Simulation summary

amorphous SiO2 surface with an F coverage of 4.1 nm⁻², ligand transfer F* + HI → I* + HF, which hands I to a top Si atom (originally bonded to 3 O and 1 F), 1.45 nm² surface cell by transition-state theory on RPBE//r2SCAN+rVV10 (remark: r2SCAN+rVV10 missed its lab check on barriers; one patch of a glass that a learned potential made; the surface is metastable, as it has a lower form) => log10 of the rate of crossing the barrier in s⁻¹ (from the gas at 1 Torr, per free site, 150 °C) -21.9, log10 of the rate of crossing the barrier in s⁻¹ (from the gas at 1 Torr, per free site, 250 °C) -17.3, log10 of the rate of crossing the barrier in s⁻¹ (from the gas at 1 Torr, per free site, 350 °C) -14.1